First-principles data

HSE06 gives In_i near the a-Al2O3/a-InGa3Zn2O8 interface (2.8 Å into the amorphous InGa3Zn2O8 from interface 1, bonded to 6 O at charge +3, bonded to 1 Ga + 3 O at charge +1) (remark: one site in one model; this method missed its lab check) an isotropic part of the 115In hyperfine tensor at the atom with the largest spin, charge state +2 of 6118.8 MHz.

HSE06 gives a near-interface V_P-F defect in a pseudomorphic In0.5Ga0.5As/InP(001) heterostructure (2.3 Å from interface 1 on the InP side) (remark: one site in one model; its depth differs with its charge; this method missed its lab check) an isotropic part of the 115In hyperfine tensor at the atom with the largest spin, charge state -1 of 3270.8 MHz.

HSE06 predicts that the H-decorated V_P near the In-terminated interface of Al2O3 on InP(001) (2.0 Å into InP from interface 1 (cation-terminated top (001) face of InP, in contact with Al2O3)) (remark: one site in one model; its depth differs with its charge; this method missed its lab check) has an isotropic part of the 115In hyperfine tensor at the atom with the largest spin, charge state -1 of 3524.8 MHz.

HSE06 gives In_i near the a-HfO2/a-InGaZn4O7 interface (within amorphous HfO2, 0.4 Å off interface 1, attached to 4 O in charge state q = +3, to 3 O in charge state q = +1) (remark: one site in one model; the defect moves or rebonds away from this site; this method missed its lab check) an isotropic part of the 115In hyperfine tensor at the atom with the largest spin, charge state +2 of 6436.9 MHz.

HSE06 predicts that In_As near the HfO2/In-terminated InAs(001) interface (8.2 Å deep in InAs, measured from interface 1 (upper cation-terminated (001) face of InAs against HfO2), 4 In neighbours) (remark: one site in one model; this method missed its lab check) has an isotropic part of the 115In hyperfine tensor at the atom with the largest spin, charge state +1 of -201.5 MHz.